First-principles data

[r2SCAN] cubic C (carbon) (Fd-3m), C-site Ge at a full 60° dislocation, Burgers vector 1/2⟨110⟩, line along ⟨110⟩, glide plane (111), core structure: glide set, with a 5/7 ring and its core atoms paired along the line, one defect per 10.1 Å of line: distance between germanium and its closest atom in the bulk, charge 0 = 1.77 Å, net charge on the germanium atom from Löwdin population analysis, for the bulk defect with total charge 0 = 1.05 e, defect-induced volume change upon relaxation in the bulk, charge 0 = 11.0 Å³
[r2SCAN] added Ge atom in a-Ta2O5, charge state +1, ground-state site in each structural model, averaged over models (remark: this method missed its lab check; a learned potential made the glass; charge or spin leaves the guest in some cells): distance between Ge and the closest atom = 1.91 Å
[r2SCAN] cubic GaSb (gallium antimonide) (F-43m), Ge substituting for Sb at the Ga core of a 30° Shockley partial, Burgers vector 1/6⟨112⟩, line along ⟨110⟩, glide plane (111), core structure: glide set, with its core atoms paired along the line, one defect per 17.3 Å of line: distance between germanium and its closest atom in the bulk, charge -1 = 2.46 Å, net charge on the germanium atom from Löwdin population analysis, for the bulk defect with total charge -1 = -0.10 e
[r2SCAN] cubic GaAs (gallium arsenide) (F-43m), Ge_As at the Ga-core Lomer edge dislocation, Burgers vector 1/2⟨110⟩, line along ⟨110⟩, glide plane (001), core structure: 5/7 ring, one defect per 16.0 Å of line (remark: the crystal between the cell's cores is strongly sheared): distance between germanium and its closest atom in the bulk, charge -1 = 2.40 Å, net charge on the germanium atom from Löwdin population analysis, for the bulk defect with total charge -1 = -0.16 e
[r2SCAN] cubic BAs (boron arsenide) (F-43m), Ge substituting for B at the As core of a 30° Shockley partial, Burgers vector 1/6⟨112⟩, line along ⟨110⟩, glide plane (111), core structure: glide set, with its core atoms paired along the line, one defect per 13.5 Å of line: shortest bond length of Ge at the dislocation core in the -1 charge state = 2.30 Å, Löwdin charge on Ge at the dislocation core in charge state -1 = 0.15 e, distance r from the core center, most stable site, charge state -1 = 1.6 Å, Voronoi excess volume, before segregation, of its most favourable core site at charge -1 = -0.2 %